Simulation summary

Crystal & Space group & Theory & Bulk modulus B$_{0}$ [GPa] \\
\hline
BaSe$_{2}$S & P$\bar{4}$2$_{1}$m & r2SCAN+rVV10 & 37 \\